With RPBE ΔSCF on r²SCAN+rVV10 geometries, we obtain for a C atom (bonded to 2 H, C and Ga, and to Ti of the surface) of intact adsorbed GaEt3 on clean (001)-oriented C54 TiSi2 surface (adsorbed at an areal density of 0.64/nm²) (remark: its lab check passed, but had no case like this; the thin slab distorts; the surface is metastable, as it has a lower form; at best metastable, as a reacted form is lower) a core-level C 1s binding energy (from the Fermi level, calibrated to one measured line) of 284.11 eV.